Computed values

## Ca₂H₂O₂PtS₂ in No. 12
r²SCAN results
incompressibility: 50 GPa

## HfMoO₆Ta in No. 102, start: r²SCAN
spin-polarised G0W0 from r2SCAN (with r2SCAN+U's spin-orbit coupling added) results
spin–orbit-corrected G₀W₀(r²SCAN) bandgap: 2.67 eV
CBM spin splitting (G0W0+SOC, r²SCAN starting point): 0.00 eV
spin-orbit-corrected offset of the lowest empty d level above E_C in single-shot GW starting from r2SCAN: 0.00 eV

## InMo₃Te₃ in No. 176
r2SCAN+rVV10 results
incompressibility: 43 GPa

## MgO₆W₂ in No. 136
r2SCAN+rVV10 results
ρ: 8.35 g/cm^3
cohesive energy per atom: 6.43 eV atom⁻¹

## Al₂Si₄Ti₃(1 3 3) surface in No. 38, slab: large
RPBE results
adsorption energy of atomic hydrogen at the GGA-RPBE level: -0.59 eV

## ullmannite-type IrSbSe in P213, (100) surface
r2SCAN+rVV10 results
VBM depth below vacuum: 5.13 eV

## Ag₁₁O₃₆V₁₂ in No. 5
r2SCAN+U results
ΔE vs. competing phases: 16 meV per atom
DOS at E_F: 0.24 per eV per atom

## HfO₃Zn(0001) surface in No. 148, on: cation
r²SCAN results
energy change upon H₂O adsorption on a metal or metalloid ion: -0.76 eV
energy change upon NH₃ adsorption on a metal or metalloid ion: -1.04 eV
relative energy of adsorption ΔE_ad(H₂O) − ΔE_ad(NH₃) at a surface metal or metalloid ion: 0.29 eV

## AgCu₄Ho(1 1 1) surface in No. 216
r²SCAN results
remark: on the Ho side of (111), nearest to Cu
adsorption energy ΔE_ads of H₂ dissociated into neighboring fragments, calculated with r2SCAN: -0.93 eV

## LuO₆Pb₂Ta in No. 62
HSE06 results
calculated direct band gap: 3.95 eV
calculated fundamental gap including spin–orbit effects: 3.50 eV

## Ge₂Na₄Se in No. 227
r²SCAN results
V/N: 27.0 Å³ per atom

## Ta4FeSi in P4/mcc
r²SCAN results
site magnetic moment (max.): 1.58 μ_B
magnetisation μ_0M: 0.00 T
abs(P(E_F)): 0.00 %
energy of the lowest non-ferromagnetic order relative to the ferromagnetic state: -18 meV per magnetic atom